{"formula": "electron ionization of gaseous MoF5(NH2) with neutral loss of MoF5 to leave NH2⁺ and 2 free electrons", "xc": "PBE0-D3(BJ)//ωB97X-D3(BJ)", "remark": "not checked against measurements", "0 K thermochemical limit for the reaction [eV]": 13.21}
{"formula": "Al (aluminum)", "sg": "Fm-3m, #225", "case": "(7 -1 1)-oriented surface, unreconstructed (100) vicinal", "xc": "RPBE on rescaled PBEsol geometries", "remark": "not checked against measurements", "γ_surf [J/m²]": 0.9}
{"formula": "amorphous In-Zn mixed oxide with a molar In-to-Zn ratio of 1:2", "case": "In atom (bonded to 5 O; to 6 O without the defect; 2.39 Å from the defect) at an O vacancy (charge +2; the missing O was bonded to 4 In; nearest metals In at 2.1 Å, In at 2.2 Å, In at 2.4 Å, In at 2.8 Å and Zn at 3.0 Å)", "xc": "HSE06 on r2SCAN geometries", "remark": "such values missed their lab check, which had only other elements; a learned potential made the glass; includes a lasting rearrangement of the glass", "C_Q(¹¹⁵In) [MHz]": -296}
{"formula": "LaRuSi2", "sg": "P21/m, #11", "case": "geometry optimized at the r²SCAN level, axis convention b < a < c", "xc": "r2SCAN + spin-orbit coupling", "product of bulk resistivity and electron mean free path ρ0λ (constant λ, conductivity averaged over directions) [×10⁻¹⁶ Ω m²]": 21.0}
{"formula": "an adlayer of atomic Si on Si-terminated CoSi2(111)", "case": "1.12 nm² cell", "xc": "optB88-vdW//rev-vdW-DF2", "remark": "not checked against measurements; at best metastable in rev-vdW-DF2; lies above a mixture of thinner and denser layers in rev-vdW-DF2", "mean reaction energy per adsorbate for forming the adlayer from SiH4(g) and H2(g), at 17.0 nm⁻² [eV]": -0.06, "mean reaction energy per adsorbate for forming the adlayer from SiH4(g) and H2(g), at 18.8 nm⁻² [eV]": 0.20}
{"formula": "YAG (Y3Al5O12)", "sg": "Ia-3d", "case": "interstitial Si", "xc": "DD-RSH-CAM", "remark": "a lower state may be missing; the host's gap may be too wide; this method missed its lab check", "charge-state transition level (+2/+4) referenced to the VBM [eV]": 5.08, "charge-state transition level (+2/+4) under the CBM [eV]": 3.01, "charge-state transition level (0/+2) referenced to the VBM [eV]": 6.37, "charge-state transition level (0/+2) under the CBM [eV]": 1.72}
{"formula": "neutral complex [Ti(C4H3O5)(OH)(H2O)2] in water", "case": "octahedral, singlet, ligand bound by 1 alcohol O and 2 carboxyl O; ligand, in any protonation state: L-malate", "xc": "B3LYP-D4/C-PCM with 12 explicit outer waters", "mean bond length from Ti to the ligand's alcohol O [Å]": 1.835, "Ti–O(ligand carboxyl) bond distance (mean) [angstrom]": 2.057, "average Ti–OH bond length [angstrom]": 1.773, "mean Ti–O(water) bond distance [angstrom]": 2.095, "number of H-bonds donated to outer-shell waters": 4, "nHB accepted from outer-shell waters": 5}
{"formula": "bare, unpassivated (-111) surface of the monoclinic polymorph of ZrO2", "case": "surface O atom (bonded to N of the adsorbate; 2.7 Å above the adsorbate-free surface's top heavy atom) beside reacted NF3 (split into NO (with O from the slab, with no bond to the surface) and 3 × F (on Zr)), coverage 0.75 × 10¹⁴ cm⁻²", "xc": "r2SCAN on r2SCAN+rVV10 geometries", "remark": "other products may be lower; less sure, as electrons probably drifted into a level that the hole pulls down", "q_Bader(O) with the core hole (hole charge included) [e]": -0.40}
{"formula": "4H-silicon carbide", "sg": "P63mc, #186", "case": "Si-site Ta, polytype 4H, cubic (k) Si site, charge state +1, N_def = 1E20 cm^-3, carrier scattering of phonons omitted", "xc": "PBEsol (partly with r2SCAN force constants) + T-matrix and Boltzmann transport", "remark": "the same calculation in r2SCAN missed its lab check on dopants that give free carriers; from a small supercell, whose images affect the defect strongly", "average mass-only phonon-defect scattering rate at 2 THz [ns⁻¹]": 4.0, "average mass-only phonon-defect scattering rate at 3 THz [ns⁻¹]": 52, "average mass-only phonon-defect scattering rate at 4 THz [ns⁻¹]": 670, "average mass-only phonon-defect scattering rate at 6 THz [ns⁻¹]": 110, "average mass-only phonon-defect scattering rate at 8 THz [ns⁻¹]": 59, "average mass-only phonon-defect scattering rate at 12 THz [ns⁻¹]": 68}
{"formula": "clean Cu(111)", "case": "reaction HfCl4 → HfCl3* + Cl* at a full inhibitor layer of benzotriazole (bound by benzotriazole → C6H4N3* + ½ H2; 4.7 per nm²), less one molecule per cell,, 1.48 nm² supercell, gas pressure 10 Pa", "xc": "transition-state theory on rev-vdW-DF2//r2SCAN+rVV10", "remark": "not checked against measurements; the inhibitors move aside, over an unknown barrier; the product can fall back, so it assumes a further step that takes 1 s; with estimated vibrations", "log10 of the net rate per site in s⁻¹ at 150 °C, ignoring competing reactions": -13.0, "log10 of the net rate per site in s⁻¹ at 250 °C, ignoring competing reactions": -12.8, "log10 of the net rate per site in s⁻¹ at 350 °C, ignoring competing reactions": -12.6}
{"formula": "wurtzite GaN", "sg": "P63mc", "case": "Mo on Ga's site", "xc": "DD-RSH-CAM", "remark": "a further charge may be stable", "most positive stable charge [e]": 3, "lowest stable charge state [e]": 0.00}
{"formula": "clean Mo(110)", "case": "reaction Mo(CO)6 → Mo(CO)5* + CO* at a full inhibitor layer of butanoic acid (bound by nPrCOOH → C4H7O* + O* + ½ H2; 3.9 per nm²), 1.54 nm² supercell, gas pressure 10 Pa", "xc": "transition-state theory on r2SCAN+rVV10", "remark": "not checked against measurements; an unconfirmed saddle; the inhibitors move aside, over an unknown barrier; with estimated vibrations", "log10 of the net rate per site in s⁻¹ at 150 °C, ignoring competing reactions": -19.9, "log10 of the net rate per site in s⁻¹ at 250 °C, ignoring competing reactions": -16.8, "log10 of the net rate per site in s⁻¹ at 350 °C, ignoring competing reactions": -14.7}